Computed values

When gaseous MoO(Me-amd)2⁺ (doublet, cation of: bis(N,N'-dimethylacetamidinato)oxomolybdenum) is calculated with ωB97X-D3(BJ), the distance between the molybdenum and oxygen atoms is 1.638 Å, the center-to-ligand Mo-N separation is 2.073 Å, the smallest N–Mo–N bond angle is 63 degrees, the widest N–Mo–N angle is 135 degrees, the smallest N–Mo–O valence angle is 112 degrees and the ∠(N–Mo–O)_max is 113 degrees.